Task: estimate the DFT (r2SCAN) result for IrZn<sub>2</sub> in Pnma.
Answer: lightness (L*) 77, CIELAB red-green coordinate a* 0.00, CIE b* 0.00 and chroma C* 1

Task: estimate the DFT (r2SCAN) result for Sr<sub>2</sub>PtZn<sub>3</sub>Sn<sub>4</sub> in P-4m2.
Answer: lightness (L*) 79, CIELAB red-green coordinate a* -3, CIE b* 0.00 and chroma C* 3

Q: What does DFT (r2SCAN) give for Ba<sub>2</sub>AuGa<sub>7</sub> in P-4m2?
A: The lightness (L*) is 81, the CIELAB red-green coordinate a* is 0.00, the CIE b* is 2 and the chroma C* is 2.

Task: estimate the r2SCAN+rVV10 result for Ba<sub>2</sub>NiRh in R3m.
Answer: lightness (L*) 72, CIELAB red-green coordinate a* -2, CIE b* -3 and chroma C* 3

Q: What does DFT (r2SCAN) give for YRhAl in P-62m?
A: The lightness (L*) is 74, the CIELAB red-green coordinate a* is 6, the CIE b* is -9 and the chroma C* is 11.

Q: What does DFT (r2SCAN) give for HfPd2Cu in P4/mmm?
A: The lightness (L*) is 76, the CIELAB red-green coordinate a* is -6, the CIE b* is 6 and the chroma C* is 9.

Task: estimate the DFT (r2SCAN) result for La<sub>2</sub>Pd<sub>4</sub>Sb<sub>3</sub>P in P-4m2.
Answer: lightness (L*) 74, CIELAB red-green coordinate a* -1, CIE b* 2 and chroma C* 2

Q: What does DFT (r2SCAN) give for CaPd<sub>4</sub>Si<sub>12</sub> in Im-3?
A: The lightness (L*) is 79, the CIELAB red-green coordinate a* is 0.00, the CIE b* is 1 and the chroma C* is 1.

Task: estimate the DFT (r2SCAN) result for Ba<sub>2</sub>AuGeSi<sub>2</sub> in Fmmm.
Answer: lightness (L*) 71, CIELAB red-green coordinate a* -1, CIE b* 3 and chroma C* 3

Task: estimate the DFT (r2SCAN) result for Ag<sub>4</sub>SbSe in P4/mmm.
Answer: lightness (L*) 66, CIELAB red-green coordinate a* 3, CIE b* 4 and chroma C* 5

Q: What does DFT (r2SCAN) give for Ca<sub>2</sub>ZnSn in Fm-3m?
A: The lightness (L*) is 78, the CIELAB red-green coordinate a* is 3, the CIE b* is 1 and the chroma C* is 3.

Task: estimate the DFT (r2SCAN) result for Ca<sub>4</sub>IrGa in C2/c.
Answer: lightness (L*) 79, CIELAB red-green coordinate a* 0.00, CIE b* 9 and chroma C* 9

Q: What does r2SCAN+rVV10 give for La<sub>5</sub>Bi<sub>4</sub>Te in Immm?
A: The lightness (L*) is 68, the CIELAB red-green coordinate a* is 0.00, the CIE b* is 0.00 and the chroma C* is 0.00.

Task: estimate the DFT (r2SCAN) result for SrRh<sub>6</sub>B<sub>4</sub> in P6/mmm.
Answer: lightness (L*) 76, CIELAB red-green coordinate a* 1, CIE b* 9 and chroma C* 9

Task: estimate the DFT (r2SCAN) result for PdCuAuGa in Pmmm.
Answer: lightness (L*) 80, CIELAB red-green coordinate a* -2, CIE b* 5 and chroma C* 5

Task: estimate the DFT (r2SCAN) result for BaAuGe in P2<sub>1</sub>3.
Answer: lightness (L*) 70, CIELAB red-green coordinate a* 2, CIE b* 3 and chroma C* 4

Task: estimate the DFT (r2SCAN) result for SrCu3 in P63/mmc.
Answer: lightness (L*) 80, CIELAB red-green coordinate a* 2, CIE b* 7 and chroma C* 7

Q: What does DFT (r2SCAN) give for Ti<sub>4</sub>Sn<sub>2</sub>N in Pbam?
A: The lightness (L*) is 76, the CIELAB red-green coordinate a* is 0.00, the CIE b* is 4 and the chroma C* is 4.

Q: What does DFT (r2SCAN) give for RhPdPtSb in P4/nmm?
A: The lightness (L*) is 79, the CIELAB red-green coordinate a* is 0.00, the CIE b* is 4 and the chroma C* is 4.

Task: estimate the DFT (r2SCAN) result for YPtAu in I4mm.
Answer: lightness (L*) 73, CIELAB red-green coordinate a* 6, CIE b* 6 and chroma C* 9

Q: What does DFT (r2SCAN) give for MgPdSn<sub>2</sub> in Cmcm?
A: The lightness (L*) is 83, the CIELAB red-green coordinate a* is 0.00, the CIE b* is -1 and the chroma C* is 1.

Q: What does DFT (r2SCAN) give for Y2Zn6Sn3 in P-62m?
A: The lightness (L*) is 84, the CIELAB red-green coordinate a* is -1, the CIE b* is -1 and the chroma C* is 1.

Q: What does DFT (r2SCAN) give for Ba<sub>2</sub>Pd<sub>6</sub>As<sub>3</sub> in P-62m?
A: The lightness (L*) is 74, the CIELAB red-green coordinate a* is 4, the CIE b* is -3 and the chroma C* is 5.

Q: What does DFT (r2SCAN) give for Sr2ZnAl2 in Immm?
A: The lightness (L*) is 82, the CIELAB red-green coordinate a* is -1, the CIE b* is 3 and the chroma C* is 3.